Calculated properties

crystal  case  method  remark  ΔE$_B$(In 1s, initial state) with respect to the pristine-film In average [eV]  initial-state contribution to the In 1s binding energy shift, referenced to the same atom with no defect present [eV]
amorphous InZnO_x (In/Zn = 5/1)  In atom (bonded to 6 O and 1 H; to 6 O without the defect; 1.98 Å from the defect) at interstitial H (charge -1; as H on metal; nearest metals In at 1.9 Å, In at 2.0 Å, In at 2.9 Å, Zn at 3.1 Å and Zn at 3.4 Å)  DFT-r2SCAN  not checked against measurements; a learned potential made the glass; usually not the lowest form at this charge; without the cell's charged background, about 0.2 eV higher per unit of positive charge; with the core hole its sign may differ  0.47  0.46
In-Ga-Zn oxide (amorphous, 3:2:1 metal atomic ratio)  In atom (bonded to 6 O; 2.67 Å from the defect) at interstitial H (charge -1; as a hydroxyl; nearest metals Ga at 2.5 Å, In at 2.7 Å, In at 2.9 Å, In at 2.9 Å and In at 3.0 Å)  DFT-r2SCAN  not checked against measurements; a learned potential made the glass; it may ionize in a larger cell; metals trap two of the electrons, and in HSE06 such forms are almost never as stable as charge +1; includes a lasting rearrangement of the glass; without the cell's charged background, about 0.2 eV higher per unit of positive charge; with the core hole its sign may differ  -0.17  0.12
amorphous In-Ga oxide (In:Ga = 3:1)  In atom (neighbours O at 2.05, 2.13, 2.21 and 2.33 Å; H at 1.79 Å; nearest metal In at 3.14 Å; 1.79 Å from the defect) at interstitial H (charge -1; as H on metal; nearest metals In at 1.8 Å, Ga at 2.1 Å, In at 2.7 Å, In at 2.9 Å and In at 3.3 Å)  DFT-r2SCAN  not checked against measurements; a learned potential made the glass; usually not the lowest form at this charge; without the cell's charged background, about 0.2 eV higher per unit of positive charge; with the core hole its sign may differ  -0.02  -0.14
amorphous InGaO_x (In/Ga = 1/2)  In atom (bonded to 6 O; to 5 O without the defect; 2.83 Å from the defect) at an O vacancy holding one H (charge -1; as H on metal; the missing O was bonded to 2 In and 1 Ga; nearest metals In at 1.9 Å, In at 1.9 Å, Ga at 1.9 Å, In at 3.3 Å and Ga at 3.5 Å)  DFT-r2SCAN  not checked against measurements; a learned potential made the glass; metals trap two of the electrons, and in HSE06 such forms are almost never as stable as charge +1; without the cell's charged background, about 0.2 eV higher per unit of positive charge; with the core hole its sign may differ  0.04  -0.11
amorphous In-Zn oxide (In:Zn = 2:1)  In atom (bonded to 6 O; 3.63 Å from the defect) at an O vacancy holding one H (charge +1; as H on metal; the missing O was bonded to 2 In and 1 Zn; nearest metals Zn at 1.8 Å, In at 2.1 Å, In at 2.6 Å, In at 3.7 Å and Zn at 3.8 Å)  DFT-r2SCAN  not checked against measurements; a learned potential made the glass; includes a lasting rearrangement of the glass; without the cell's charged background, about 0.2 eV higher per unit of positive charge; with the core hole its sign may differ  0.60  0.31
amorphous In-Ga oxide (In:Ga = 2:1)  In atom (bonded to 6 O and 1 H; to 6 O without the defect; 1.89 Å from the defect) at an O vacancy holding one H (charge -1; as H on metal; the missing O was bonded to 2 In and 1 Ga; nearest metals Ga at 1.9 Å, In at 2.1 Å, In at 2.3 Å, In at 3.2 Å and Ga at 3.3 Å)  DFT-r2SCAN  not checked against measurements; a learned potential made the glass; metals trap two of the electrons, and in HSE06 such forms are almost never as stable as charge +1; without the cell's charged background, about 0.2 eV higher per unit of positive charge; with the core hole its sign may differ  0.07  0.44